{"compound": "ZrPtSi2", "space_group": "Pmn21, No. 31", "method": "MACE-MPA-0 (machine-learned potential)", "Voigt–Reuss–Hill shear modulus [GPa]": 44.48, "Hill Young's modulus E_H [GPa]": 121.5, "Poisson's ratio ν_H in the Hill approximation": 0.366, "polycrystalline P-wave velocity [km s⁻¹]": 4.817, "shear sound speed (polycrystalline) [km s⁻¹]": 2.217, "Debye temperature from elastic constants [K]": 296.9}
{"compound": "HfCoSi", "space_group": "F-43m", "method": "PET-OMat-S (machine-learned potential)", "Voigt–Reuss–Hill shear modulus [GPa]": 56.32, "Hill Young's modulus E_H [GPa]": 149.5, "elastic stiffness c11 [GPa]": 229.0, "elastic stiffness c12 [GPa]": 101.9, "elastic stiffness c44 [GPa]": 51.97, "Poisson's ratio ν_H in the Hill approximation": 0.327}
{"compound": "Rb2Cd8AsP5", "space_group": "P2/m, No. 10", "method": "SevenNet-l3i5 (machine-learned potential)", "Voigt–Reuss–Hill shear modulus [GPa]": 15.65, "Hill Young's modulus E_H [GPa]": 40.00, "max. Γ phonon freq. (computed cell) [cm^-1]": 270.8, "ΔE_mix vs. R-3m RbCd4As3 and R-3m RbCd4P3 [meV/atom]": -3.305, "Poisson's ratio ν_H in the Hill approximation": 0.278, "polycrystalline P-wave velocity [km s⁻¹]": 3.169}
{"compound": "Sc5InN6", "space_group": "C2/m", "method": "PET-OMat-S (machine-learned potential)", "Voigt–Reuss–Hill shear modulus [GPa]": 132.2, "Hill Young's modulus E_H [GPa]": 320.3}
{"compound": "ZrIrNi2Si4", "space_group": "Pm, No. 6", "method": "PET-OMat-S (machine-learned potential)", "Voigt–Reuss–Hill shear modulus [GPa]": 59.10, "Hill Young's modulus E_H [GPa]": 157.0, "max. Γ phonon freq. (computed cell) [cm^-1]": 433.2, "Poisson's ratio ν_H in the Hill approximation": 0.328, "polycrystalline P-wave velocity [km s⁻¹]": 5.569, "shear sound speed (polycrystalline) [km s⁻¹]": 2.817}
{"compound": "Ag2ReTcO8", "space_group": "I-4, No. 82", "method": "PBE", "Voigt–Reuss–Hill shear modulus [GPa]": 4.45, "Hill Young's modulus E_H [GPa]": 12.71, "max. Γ phonon freq. (computed cell) [cm^-1]": 928.3, "ΔE_mix vs. I41/a AgTcO4 and I41/a AgReO4 [meV/atom]": 0.109, "Poisson's ratio ν_H in the Hill approximation": 0.428, "polycrystalline P-wave velocity [km s⁻¹]": 2.452}
{"compound": "PbCdSnTe2Se", "space_group": "Cm, No. 8", "method": "PET-OMat-S (machine-learned potential)", "Voigt–Reuss–Hill shear modulus [GPa]": 13.41, "Hill Young's modulus E_H [GPa]": 33.92, "max. Γ phonon freq. (computed cell) [cm^-1]": 135.3, "ΔE_mix vs. Cm PbCdSnTe3 and Cm PbCdSnSe3 [meV/atom]": 9.471, "Poisson's ratio ν_H in the Hill approximation": 0.265, "polycrystalline P-wave velocity [km s⁻¹]": 2.475}
{"compound": "Al4GeO8", "space_group": "C2/m", "method": "rigid-ion Morse (force field)", "Voigt–Reuss–Hill shear modulus [GPa]": 97.67, "Hill Young's modulus E_H [GPa]": 252.1, "Poisson's ratio ν_H in the Hill approximation": 0.291, "polycrystalline P-wave velocity [km s⁻¹]": 8.966, "shear sound speed (polycrystalline) [km s⁻¹]": 4.870, "Debye temperature from elastic constants [K]": 761.9}
{"compound": "Sn4S5Se2Te", "space_group": "Cm, No. 8", "method": "PET-MAD-S 1.6 (machine-learned potential)", "Voigt–Reuss–Hill shear modulus [GPa]": 23.63, "Hill Young's modulus E_H [GPa]": 59.72}
{"compound": "Y2Pt2BiSb", "space_group": "R3m, No. 160", "method": "PET-OMat-S (machine-learned potential)", "Voigt–Reuss–Hill shear modulus [GPa]": 46.62, "Hill Young's modulus E_H [GPa]": 120.0, "elastic stiffness c11 [GPa]": 157.7, "elastic stiffness c12 [GPa]": 63.33, "elastic stiffness c13 [GPa]": 61.00, "elastic stiffness c33 [GPa]": 159.5}
{"compound": "Pb4SnSe4Te", "space_group": "R3m, No. 160", "method": "MACE-MPA-0 (machine-learned potential)", "Voigt–Reuss–Hill shear modulus [GPa]": 20.21, "Hill Young's modulus E_H [GPa]": 52.02, "elastic stiffness c11 [GPa]": 67.50, "elastic stiffness c12 [GPa]": 24.63, "elastic stiffness c13 [GPa]": 31.67, "elastic stiffness c33 [GPa]": 55.78}
{"compound": "Sr3CaAl6O13", "space_group": "R3m", "method": "SevenNet-l3i5 (machine-learned potential)", "Voigt–Reuss–Hill shear modulus [GPa]": 31.32, "Hill Young's modulus E_H [GPa]": 83.69, "max. Γ phonon freq. (computed cell) [cm^-1]": 855.5, "ΔE_mix vs. I-43m Ca4Al6O13 and I-43m Sr4Al6O13 [meV/atom]": 3.241}
{"compound": "PdNi4", "space_group": "R-3m, No. 166", "method": "MEAM (force field)", "Voigt–Reuss–Hill shear modulus [GPa]": 78.52, "Hill Young's modulus E_H [GPa]": 206.7, "elastic stiffness c11 [GPa]": 320.6, "elastic stiffness c12 [GPa]": 137.6, "elastic stiffness c13 [GPa]": 111.8, "elastic stiffness c33 [GPa]": 323.0}
{"compound": "SnSi3Ge4", "space_group": "P-43m, No. 215", "method": "r²SCAN", "Voigt–Reuss–Hill shear modulus [GPa]": 54.20, "Hill Young's modulus E_H [GPa]": 131.1, "ΔE_mix vs. F-43m SiGe and F-43m SnGe [meV/atom]": 42.24, "Poisson's ratio ν_H in the Hill approximation": 0.210, "empirical Vickers hardness estimate [GPa]": 8.184, "polycrystalline P-wave velocity [km s⁻¹]": 5.753}
{"compound": "Ta2Mo8Ge3Si3", "space_group": "C2, No. 5", "method": "PET-OMat-S (machine-learned potential)", "Voigt–Reuss–Hill shear modulus [GPa]": 101.1, "Hill Young's modulus E_H [GPa]": 261.4, "max. Γ phonon freq. (computed cell) [cm^-1]": 412.4, "Poisson's ratio ν_H in the Hill approximation": 0.293, "polycrystalline P-wave velocity [km s⁻¹]": 5.941, "shear sound speed (polycrystalline) [km s⁻¹]": 3.215}
{"compound": "Li2KAgF4", "space_group": "I-4, No. 82", "method": "LDA", "remark": "doubtful: it relaxed to a cell whose proportions differ from the given one's by over 8%", "Voigt–Reuss–Hill shear modulus [GPa]": 15.84, "Hill Young's modulus E_H [GPa]": 43.28, "max. Γ phonon freq. (computed cell) [cm^-1]": 526.1, "Poisson's ratio ν_H in the Hill approximation": 0.366, "polycrystalline P-wave velocity [km s⁻¹]": 4.321, "shear sound speed (polycrystalline) [km s⁻¹]": 1.986}
{"compound": "ZrAs2S6", "space_group": "P42/m, No. 84", "method": "PBE", "Voigt–Reuss–Hill shear modulus [GPa]": 6.73, "Hill Young's modulus E_H [GPa]": 17.32, "elastic stiffness c11 [GPa]": 22.53, "elastic stiffness c12 [GPa]": 0.59, "elastic stiffness c13 [GPa]": 7.19, "elastic stiffness c33 [GPa]": 67.48}
{"compound": "Cd3ZnSe2S2", "space_group": "Pmm2, No. 25", "method": "Stillinger-Weber (force field)", "Voigt–Reuss–Hill shear modulus [GPa]": 36.06, "Hill Young's modulus E_H [GPa]": 90.82, "ΔE_mix vs. Pmm2 Cd3ZnSe4 and Pmm2 Cd3ZnS4 [meV/atom]": 5.844}
{"compound": "NaLiNb2O6", "space_group": "R3, No. 146", "method": "r²SCAN", "Voigt–Reuss–Hill shear modulus [GPa]": 41.59, "Hill Young's modulus E_H [GPa]": 107.7, "ΔE_mix vs. R-3 LiNbO3 and R-3 NaNbO3 [meV/atom]": 8.409, "Poisson's ratio ν_H in the Hill approximation": 0.294, "polycrystalline P-wave velocity [km s⁻¹]": 5.742, "shear sound speed (polycrystalline) [km s⁻¹]": 3.100}
{"compound": "Ge2SnSi3N8", "space_group": "Pm, No. 6", "method": "SevenNet-l3i5+D3(BJ) (machine-learned potential)", "Voigt–Reuss–Hill shear modulus [GPa]": 72.90, "Hill Young's modulus E_H [GPa]": 185.5, "max. Γ phonon freq. (computed cell) [cm^-1]": 983.4, "ΔE_mix vs. Pm GeSi2N4 and Pm GeSn2N4 [meV/atom]": 90.27}
{"compound": "Hf2TiSnO8", "space_group": "P2, No. 3", "method": "MACE-MPA-0+D3(BJ) (machine-learned potential)", "Voigt–Reuss–Hill shear modulus [GPa]": 46.25, "Hill Young's modulus E_H [GPa]": 127.2, "max. Γ phonon freq. (computed cell) [cm^-1]": 762.6, "ΔE_mix vs. P2/c HfTiO4 and P2/c HfSnO4 [meV/atom]": 14.21, "Poisson's ratio ν_H in the Hill approximation": 0.375, "polycrystalline P-wave velocity [km s⁻¹]": 5.857}
{"compound": "TaSi", "space_group": "Fm-3m, No. 225", "method": "MACE-MPA-0 (machine-learned potential)", "Voigt–Reuss–Hill shear modulus [GPa]": 102.9, "Hill Young's modulus E_H [GPa]": 237.5, "elastic stiffness c11 [GPa]": 440.4, "elastic stiffness c12 [GPa]": -48.85, "elastic stiffness c44 [GPa]": 52.49, "Poisson's ratio ν_H in the Hill approximation": 0.153}
{"compound": "Pd2GeSi", "space_group": "Pmc21, No. 26", "method": "PET-OMAD-S (machine-learned potential)", "Voigt–Reuss–Hill shear modulus [GPa]": 52.24, "Hill Young's modulus E_H [GPa]": 140.1}
{"compound": "MnFe2Co2", "space_group": "C2/m, No. 12", "method": "PET-OMat-S (machine-learned potential)", "Voigt–Reuss–Hill shear modulus [GPa]": 83.11, "Hill Young's modulus E_H [GPa]": 207.3}
{"compound": "Zn4Se3Te", "space_group": "P3m1, No. 156", "method": "PET-OMat-S (machine-learned potential)", "Voigt–Reuss–Hill shear modulus [GPa]": 23.98, "Hill Young's modulus E_H [GPa]": 62.15, "elastic stiffness c11 [GPa]": 84.73, "elastic stiffness c12 [GPa]": 37.94, "elastic stiffness c13 [GPa]": 27.61, "elastic stiffness c33 [GPa]": 101.6}
{"compound": "HfWTe8", "space_group": "P422", "method": "MACE-MPA-0 (machine-learned potential)", "Voigt–Reuss–Hill shear modulus [GPa]": 23.40, "Hill Young's modulus E_H [GPa]": 57.75, "elastic stiffness c11 [GPa]": 74.59, "elastic stiffness c12 [GPa]": 25.48, "elastic stiffness c13 [GPa]": 10.97, "elastic stiffness c33 [GPa]": 81.78}
{"compound": "Sn3SiGe4", "space_group": "P-43m, No. 215", "method": "LDA", "Voigt–Reuss–Hill shear modulus [GPa]": 41.39, "Hill Young's modulus E_H [GPa]": 101.4, "ΔE_mix vs. F-43m SiGe and F-43m SnGe [meV/atom]": 26.72, "Poisson's ratio ν_H in the Hill approximation": 0.225, "empirical Vickers hardness estimate [GPa]": 6.250, "polycrystalline P-wave velocity [km s⁻¹]": 4.599}
{"compound": "Sb4SeTe5", "space_group": "C2/m, No. 12", "method": "PBEsol", "Voigt–Reuss–Hill shear modulus [GPa]": 23.50, "Hill Young's modulus E_H [GPa]": 58.27, "Poisson's ratio ν_H in the Hill approximation": 0.240, "polycrystalline P-wave velocity [km s⁻¹]": 3.243, "shear sound speed (polycrystalline) [km s⁻¹]": 1.897, "Debye temperature from elastic constants [K]": 200.2}
{"compound": "In4AlP3Sb2", "space_group": "R3m, No. 160", "method": "PET-MAD-S 1.6+D3(BJ) (machine-learned potential)", "Voigt–Reuss–Hill shear modulus [GPa]": 25.88, "Hill Young's modulus E_H [GPa]": 67.56, "elastic stiffness c11 [GPa]": 96.82, "elastic stiffness c12 [GPa]": 40.05, "elastic stiffness c13 [GPa]": 34.40, "elastic stiffness c33 [GPa]": 109.7}
{"compound": "Fe2CoRh", "space_group": "Fm-3m", "method": "PET-OMat-S (machine-learned potential)", "Voigt–Reuss–Hill shear modulus [GPa]": 49.10, "Hill Young's modulus E_H [GPa]": 134.5, "max. Γ phonon freq. (computed cell) [cm^-1]": 215.9, "ΔE_mix vs. Pm-3m FeRh and Pm-3m FeCo [meV/atom]": 42.19, "Poisson's ratio ν_H in the Hill approximation": 0.370, "polycrystalline P-wave velocity [km s⁻¹]": 5.141}
{"compound": "Ta2NbWO8", "space_group": "P-1, No. 2", "method": "PET-OMAD-S (machine-learned potential)", "Voigt–Reuss–Hill shear modulus [GPa]": 107.0, "Hill Young's modulus E_H [GPa]": 282.6, "max. Γ phonon freq. (computed cell) [cm^-1]": 717.4}
{"compound": "AlGa3Sb2As2", "space_group": "Fmm2, No. 42", "method": "PET-OMat-S (machine-learned potential)", "Voigt–Reuss–Hill shear modulus [GPa]": 33.19, "Hill Young's modulus E_H [GPa]": 82.18, "max. Γ phonon freq. (computed cell) [cm^-1]": 315.7, "ΔE_mix vs. P-4m2 Al2SbAs and P-4m2 Ga2SbAs [meV/atom]": 1.141, "Poisson's ratio ν_H in the Hill approximation": 0.238, "empirical Vickers hardness estimate [GPa]": 5.011}